DFT results

With r2SCAN+rVV10, we obtain for the band of the skeletal bend at N bonded to two C and two Ru (mixed with the skeletal bend at Ru bonded to N and 9 Ru; the 3rd highest in wavenumber of 3 such; one mode per cell) at the reacting site before the step NMe2* → NMe* + CH3* (earlier: NMe2 is adsorbed alone) on pristine Ru(0001) (A_cell = 1.0 nm²) a participation of the named motion in the band of 43 %.

With r2SCAN+rVV10, we obtain for the band of the skeletal bend at N bonded to two C, Hf and N (mixed with the skeletal bend at Hf bonded to two Cl, two N and two O; 2 modes per cell) at the reacting site after the step O-HfCl3* + Me2NNH2 → O-HfCl2(NHNMe2)* + HCl (earlier: HfCl4 binds at O-H and loses Cl as HCl) on (101) surface of α-cristobalite SiO₂ with 4.9 Q³ silanols/nm² (A_cell = 1.6 nm²) (remark: the product may have lower forms) a participation of the named motion in the band of 52 %.

With r2SCAN+rVV10, we obtain for the band of the Mo-Cl stretch of Cl bonded to Mo (one mode per cell) at the reacting site after the step O-H* + MoO2Cl2 → O-MoO2Cl* + HCl on hydroxylated (001) face of monoclinic-phase HfO₂ with bridge-bonded OH at an areal density of 7.6 nm⁻² (A_cell = 1.1 nm²) (remark: the product may have lower forms; less sure, as it couples to atoms that were held) a participation of the named motion in the band of 79 %.

With r2SCAN+rVV10, we obtain for the band of the rock of NH2 bonded to two Si (one mode per cell) at the reacting site after the step N-MoF5* + N2H4 → N-MoF4(NHNH2)* + HF (earlier: MoF6 binds at N-H and loses F as HF; one surface proton had also moved) on β-Si3N4(0001) with 6.0 NH2 and 6.0 NH per nm² (1.5 nm² cell) (remark: the product may have lower forms; less sure, as it couples to atoms that were held) a participation of the named motion in the band of 75 %.

Calculations on the band of the twist of CH2 bonded to two Mo and O (one mode per cell) at the reacting site after the step OMe* → H2C=O* + H* (earlier: OMe is adsorbed alone) on pristine Mo(110) (A_cell = 1.1 nm²) with r2SCAN+rVV10 (remark: the product may have lower forms) yield a participation of the named motion in the band of 70 %.

Calculations on the band of the antisymmetric Hf-Cl stretch of Cl bonded to Hf (mixed with the antisymmetric In-O stretch of OH bonded to three In; the lower in wavenumber of 2 such; one mode per cell) at the reacting site after the step O-H* + HfCl4 → O-HfCl3* + HCl on hydroxyl-bearing (111) face of In₂O₃ (bixbyite structure) with 3.4 OH per nm² in bridging sites (A_cell = 1.8 nm²) with r2SCAN+rVV10 (remark: the product may have lower forms; less sure, as it couples to atoms that were held) yield a participation of the named motion in the band of 60 %.

With r2SCAN+rVV10, we obtain for the band of the wag of GeH2 bonded to Ge (mixed with the wag of H bonded to Ge and Si; the higher in wavenumber of 2 such; one mode per cell) at the reacting site after the step Ge2H6(g) → Ge2H5* + H* (at the two atoms of one dimer (bare Si and bare Ge)) on silicon (001) (clean, 2x1 reconstruction) (A_cell = 2.4 nm²) (remark: the product may have lower forms) a participation of the named motion in the band of 38 %.

With r2SCAN+rVV10, we obtain for the band of the bend of OH bonded to Ga (mixed with the bend of OH bonded to two Zn; the higher in wavenumber of 2 such; one mode per cell) at the reacting site before the step O-H* + O-AlMe2* → (O)2AlMe* + CH4 (earlier: AlMe3 monomer binds at O-H and loses Me as CH4) on InGaZnO₄ (amorphous, surface OH: 6.9 nm⁻²) (A_cell = 1.2 nm²) (remark: one small patch, and a learned potential made the glass; noisy force constants) a participation of the named motion in the band of 53 %.

Calculations on the band of the antisymmetric deformation of CH3 bonded to C (mixed with the scissor of CH2 bonded to C and N; antisymmetric deformation of CH3 bonded to N; 8 modes per cell) at the reacting site after the step Si-H* + Hf(NEtMe)4 → Si-Hf(NEtMe)3* + HNEtMe on H-terminated Si₀.₅Ge₀.₅(100)-(2×1) (one H per dimer atom) (A_cell = 1.2 nm²) with r2SCAN+rVV10 (remark: one random arrangement of the alloy; the product may have lower forms) yield a participation of the named motion in the band of 56 %.

With r2SCAN+rVV10, we obtain for the band of the bend of CH bonded to two C and Ru (mixed with the C-C stretch of CH bonded to two C and Ru; the 3rd highest in wavenumber of 6 such; 2 modes per cell) at the reacting site after the step RuCp2 → Ru(C5H5)* + C5H5* on pristine W(110) (A_cell = 1.1 nm²) (remark: the product may have lower forms) a participation of the named motion in the band of 79 %.

Calculations on the band of the bend of OH bonded to two Al and Ru (mixed with the bend of OH bonded to two Al; the 3rd highest in wavenumber of 3 such; 2 modes per cell) at the reacting site after the step O-H* + RuCp2 → O-Ru(C5H5)* + CpH on hydroxylated α-Al2O3(0001), with 15.3 bridging OH per nm² (1.4 nm² cell) with r2SCAN+rVV10 (remark: the product may have lower forms) yield a participation of the named motion in the band of 67 %.

With r2SCAN+rVV10, we obtain for the band of the antisymmetric Hf-O stretch of O bonded to Hf and three Zn (mixed with the Zn-O stretch of O bonded to Hf and three Zn; one mode per cell) at the reacting site after the step HfCl4 → HfCl3* + Cl* on clean ZnO(101̄0) (wurtzite) (A_cell = 1.3 nm²) (remark: the product may have lower forms; less sure, as it couples to atoms that were held) a participation of the named motion in the band of 54 %.